Computed values

| crystal | space group | case | functional | remark | ω_max(Γ) [cm⁻¹] |
|---|---|---|---|---|---|
| In3CuCo | P3m1 | - | SevenNet-0 (machine-learned potential) | without LO-TO splitting | 189 |
| AlB3P2Sb2 | Cmm2 | at 12 GPa | PET-MAD-S 1.6 (machine-learned potential) | without LO-TO splitting | 698 |
| InAgMg2Se4 | I-42m | +1.5% biaxial strain in the (100) plane, other dimensions held | r2SCAN | without LO-TO splitting | 268 |
| Al4NPAs2 | Amm2 | on the lattice of Ga4NPAs2 | PBEsol | without LO-TO splitting | 534 |
| Fe6SiGe2 | P-62m | - | PBEsol | without LO-TO splitting | 424 |
| BaIn2Sb | P4mm | - | PET-OMat-S (machine-learned potential) | without LO-TO splitting | 114 |
| BaSeI | Immm | - | r2SCAN | without LO-TO splitting | 279 |
| SnCdNaCsS4 | I-4 | - | r2SCAN | without LO-TO splitting | 349 |
| MgHgS2 | Pmc21 | - | PBEsol | without LO-TO splitting | 348 |
| Cu2BeI4 | I-42m | - | LDA | without LO-TO splitting | 443 |
| Au2In2SnSb | R3m | - | PET-OMat-S (machine-learned potential) | without LO-TO splitting | 113 |
| ZnAgCa4 | P4/mmm | - | PBEsol | without LO-TO splitting | 178 |